crystal	symmetry	theory	remark	result
Se6Br3Cl	P1	DFT-HSE06	-	calculated band gap 1.56 eV
CaPdSn	Pnma	the RPA on formation and cohesion (on PBEsol's orbitals)	from white Sn	formation energy by the RPA -0.83 eV per atom
LiNi<sub>3</sub>O<sub>4</sub>	Pm-3m	DFT-r2SCAN	-	formation energy -1.29 eV/atom
KGaSn2Se6	P1	DFT-HSE06	-	calculated least direct gap 2.30 eV
Nb7B2C6	P-3m1	DFT-r2SCAN	-	density 7.60 g/cm³; cohesive energy 7.53 eV/atom; states at Fermi level 0.38 per eV per atom
perovskite KMgF3	Pm-3m	an optimally tuned hybrid	-	calculated band gap 13.31 eV
Ti<sub>4</sub>SnB<sub>4</sub>S	R3m	DFT-r2SCAN	-	shear modulus 138 GPa; Young's modulus 329 GPa
CsMnFeF<sub>6</sub>	Imma	DFT-r2SCAN	-	volume 16.3 Å³/atom
Ti<sub>2</sub>NiAl<sub>7</sub>	I4/mmm	DFT-r2SCAN	-	volume 14.8 Å³/atom
Y<sub>2</sub>CuCoO<sub>6</sub>	R-3	r2SCAN+rVV10	-	net magnetic moment 0.20 μB/atom
RbB(OH)4	I-4	DD-r2SCANH with spin-orbit coupling	-	excess of the least direct gap over the band gap by DD-r2SCANH 0.25 eV
Ba2HfSnO6	P4/mmm	DFT-r2SCAN	-	net magnetic moment 0.00 μB/atom
Au<sub>4</sub>Zn	Imma	DFT-r2SCAN	-	density 13.04 g/cm³; cohesive energy 2.90 eV/atom; states at Fermi level 0.261 per eV per atom
vimsite (calcium metaborate dihydrate)	-	r2SCAN+rVV10	-	net magnetic moment 0.00 μB/atom
EuPtSb	F-43m	DFT-r2SCAN	-	volume 25.5 Å³/atom
Pb<sub>2</sub>FeVO<sub>6</sub>	P4mm	r2SCAN+U	-	density 7.75 g/cm³; energy above competing phases 102 meV/atom; states at Fermi level 0.05 per eV per atom